We ran HSE06-D3(BJ)//r2SCAN+rVV10 on the reaction Zr* + 4 F* + 3 HCl(g) → Zr vacancy + ZrFCl3(g) + 3 HF(g) at a top Zr atom (originally bonded to 6 F) on β-ZrF4(100) (1.54 nm² cell) (remark: r2SCAN+rVV10 missed its lab check on which materials etch) and found that its overall reaction energy per atom removed is 3.53 eV.

When the reaction Sc* + 3 F* + SiCl4(g) → Sc vacancy + ScF2Cl(g) + SiFCl3(g) at a top Sc atom (originally bonded to 5 F) on ScF₃(100) surface at its five-coordinated site (1.62 nm² cell) is calculated with r2SCAN+rVV10 (remark: this method missed its lab check on which materials etch; the vacancy's form may be peculiar to r2SCAN+rVV10), the overall reaction energy per atom removed is 4.97 eV.

When the reaction Zr* + 4 F* + pyridine(g) → Zr vacancy + ZrF4(py)(g) (py = pyridine) at a top Zr atom (originally bonded to 6 F) on β-ZrF₄ (1̄11) facet (1.80 nm² cell) is calculated with rev-vdW-DF2//r2SCAN+rVV10 (remark: not checked against measurements), the overall reaction energy per atom removed is 1.02 eV.

We ran ωB97M-V//r2SCAN+rVV10 on the etch reaction MgCl2(s) + 2 H(Me2amd)(g) → Mg(Me2amd)2(g) + 2 HCl(g) (Me2amd = N,N'-dimethylacetamidinate) of bulk MgCl2 [R-3m] (remark: only r2SCAN+rVV10 has a lab check's verdict) and found that its overall reaction energy per atom removed is 3.35 eV.

We ran rev-vdW-DF2//r2SCAN+rVV10 on the etch reaction Ru(s) + 5 CO(g) → Ru(CO)5(g) of bulk Ru [P63/mmc] (remark: only r2SCAN+rVV10 has a lab check's verdict) and found that its overall reaction energy per atom removed is -3.42 eV.

When the etch reaction 1/2 Ga2O3(s) + 3 HCl(g) + 2 PMe3(g) → GaCl3(PMe3)2(g) + 1.5 H2O(g) of Ga₂O₃ (bulk) [C2/m] is calculated with r2SCAN+rVV10, the overall reaction energy per atom removed is -2.39 eV.

When the etch reaction HfF4(s) + 2 CH3SH(g) → HfF2(SCH3)2(g) + 2 HF(g) of HfF₄ (bulk) [C2/c] is calculated with rev-vdW-DF2//r2SCAN+rVV10 (remark: only r2SCAN+rVV10 has a lab check's verdict), the overall reaction energy per atom removed is 3.82 eV.

When the reaction Y* + 3 F* + HCl(g) → Y vacancy + YF2Cl(g) + HF(g) at a top Y atom (originally bonded to 8 F) on YF3(010) (1.66 nm² cell) is calculated with RPBE//r2SCAN+rVV10 (remark: r2SCAN+rVV10 missed its lab check on which materials etch), the overall reaction energy per atom removed is 3.56 eV.

We ran HSE06-D3(BJ)//r2SCAN+rVV10 on the reaction Al* + 3 HCl(g) + 2 PMe3(g) → Al vacancy holding 3 H + AlCl3(PMe3)2(g) at a top Al atom (originally bonded to 3 O) on amorphous Al₂O₃ with an unpassivated surface (1.11 nm² cell) (remark: not checked against measurements; one patch of a glass that a learned potential made) and found that its overall reaction energy per atom removed is -4.64 eV.

When the reaction Hf* + 4 F* + 4 H2(g) → Hf vacancy + HfH4(g) + 4 HF(g) at a top Hf atom (originally bonded to 5 F and 1 O) on a-HfO₂ with an areal fluorine density of 6.7×10¹⁴ cm⁻² (1.19 nm² cell) is calculated with HSE06-D3(BJ)//r2SCAN+rVV10 (remark: r2SCAN+rVV10 missed its lab check on which materials etch; one patch of a glass that a learned potential made; the surface is metastable, as it has a lower form), the overall reaction energy per atom removed is 12.79 eV.

When the reaction Ti* + 4 F* + 4 HCl(g) → Ti vacancy + TiCl4(g) + 4 HF(g) at a top Ti atom (originally bonded to 4 O and 2 F) on fluorinated anatase TiO2(101), with 10.3 F per nm² (1.16 nm² cell) is calculated with rev-vdW-DF2//r2SCAN+rVV10 (remark: r2SCAN+rVV10 missed its lab check on which materials etch), the overall reaction energy per atom removed is 3.76 eV.

We ran ωB97M-V//r2SCAN+rVV10 on the reaction Zn* + 2 F* + 2 H(Me2amd)(g) → Zn vacancy + Zn(Me2amd)2(g) + 2 HF(g) (Me2amd = N,N'-dimethylacetamidinate) at a top Zn atom (originally bonded to 5 F) on (110) facet of ZnF₂ (1.65 nm² cell) (remark: r2SCAN+rVV10 missed its lab check on which materials etch) and found that its overall reaction energy per atom removed is 3.82 eV.

When the etch reaction MgO(s) + 2 HCl(g) + 2 CO(g) → MgCl2(CO)2(g) + H2O(g) of MgO (bulk) [Fm-3m] is calculated with r2SCAN+rVV10, the overall reaction energy per atom removed is 0.57 eV.

We ran ωB97M-V//r2SCAN+rVV10 on the reaction In* + 3 Htfac(g) → In vacancy holding 3 H + In(tfac)3(g) (tfac = trifluoroacetylacetonate) at a top In atom (originally bonded to 5 O) on In₂O₃ (bixbyite), (111) surface, no adsorbates (1.78 nm² cell) (remark: r2SCAN+rVV10 missed its lab check on which materials etch) and found that its overall reaction energy per atom removed is -1.35 eV.

We ran ωB97M-V//r2SCAN+rVV10 on the reaction Zr* + 4 F* + 3 CH4(g) → Zr vacancy + ZrF(CH3)3(g) + 3 HF(g) at a top Zr atom (originally bonded to already come out onto the surface, 6.4 Å from its site, and has 6 F) on fluorinated monoclinic ZrO₂(1̄11) surface at a F coverage of 18.0 nm⁻² (in a rebuilt form of the surface, 1.33 nm² cell) (remark: r2SCAN+rVV10 missed its lab check on which materials etch; the surface has many rebuilt forms, and lower ones may exist; the surface is metastable, as it has a lower form) and found that its overall reaction energy per atom removed is 9.82 eV.

When the reaction La* + 3 F* + Hacac(g) → La vacancy + LaF2(acac)(g) + HF(g) at a top La atom (originally bonded to 9 F) on (0001) facet of LaF₃ (1.33 nm² cell) is calculated with rev-vdW-DF2//r2SCAN+rVV10 (remark: r2SCAN+rVV10 missed its lab check on which materials etch), the overall reaction energy per atom removed is 4.97 eV.